B<sub>Al</sub>-N<sub>i</sub> in aluminum nitride (AlN) (charge +1, spin 1, about Cs symmetry, nucleus: N with 1 B at 1.61 Å and 3 Al at 1.90 to 1.96 Å, 2.45 Å from the atom with the most spin, mean of 2 alike) was studied in HSE06 (remark: the ground state is unsure), where its a<sub>iso</sub>(¹⁴N) equals 4.80 MHz, its ¹⁴N anisotropic hyperfine constant b (A∥ = a + 2b) equals 1.23 MHz, its ¹⁴N quadrupole coupling constant e²qQ/h equals 1.41 MHz, its EFG asymmetry (V<sub>xx</sub> − V<sub>yy</sub>)/V<sub>zz</sub> equals 0.10, its net spin within the atom's Voronoi cell equals 0.041 electrons and its site-projected net spin of s character (PAW sphere) equals 0.004 electrons.
Within DD-PBE0 on HSE06 geometries, Ca<sub>Ga</sub>-Zn<sub>Ga</sub> in gallium(III) nitride (GaN) (charge -1, spin 1/2, about Cs symmetry, nucleus: N with 3 Ga at 1.91 to 1.92 Å and 1 Zn at 2.00 Å, 3.11 Å from the atom with the most spin, mean of 2 alike) is found to have an a<sub>iso</sub>(¹⁴N) of 1.93 MHz, a ¹⁴N anisotropic hyperfine constant b (A∥ = a + 2b) of 1.66 MHz, a ¹⁴N quadrupole coupling constant e²qQ/h of -0.73 MHz and a net spin within the atom's Voronoi cell of 0.028 electrons.
Within DD-PBE0 on HSE06 geometries, Mn<sub>B</sub> in boron nitride (BN) [F-43m, cubic] (charge 0, spin 2, about D2d symmetry, nucleus: N with 4 B at 1.56 to 1.58 Å, 3.01 Å from the atom with the most spin, mean of 12 alike) (remark: the ground state is unsure) is found to have an a<sub>iso</sub>(¹⁴N) of 0.18 MHz, a ¹⁴N anisotropic hyperfine constant b (A∥ = a + 2b) of 0.21 MHz, a ¹⁴N quadrupole coupling constant e²qQ/h of 0.26 MHz and a net spin within the atom's Voronoi cell of 0.004 electrons.